crystal	symmetry	case	theory	result	lab value
MoS2	P-6m2	-1.5% (0001) biaxial strain	HSE06+D3	a 3.087 angstrom; unit cell dimension c 19.30 angstrom; ρ 5.006 g/cc; average distance from each atom to its closest neighbor 2.371 angstrom; shortest Mo nearest-neighbour distance 2.371 angstrom; longest Mo bond length in the first coordination shell 2.371 angstrom	unstrained MoS2 (hexagonal, molybdenite, P63/mmc): density 5.06 g/cm³ (288 K)
BaPtN	P42/mmc	-	DFT (r2SCAN)	a 3.862 angstrom; unit cell dimension c 8.434 angstrom; ρ 9.148 g/cc; average distance from each atom to its closest neighbor 2.240 angstrom; shortest N nearest-neighbour distance 1.931 angstrom; longest N bond length in the first coordination shell 1.931 angstrom	-
Mn2FeAs	F-43m	-	DFT (PBEsol)	a 5.637 angstrom; ρ 8.925 g/cc; average distance from each atom to its closest neighbor 2.441 angstrom; shortest As nearest-neighbour distance 2.441 angstrom; longest As bond length in the first coordination shell 2.441 angstrom	-
Sn4Te3Se	Pm-3m	-	DFT (PBEsol)	a 6.189 angstrom; ρ 6.561 g/cc; average distance from each atom to its closest neighbor 3.094 angstrom	-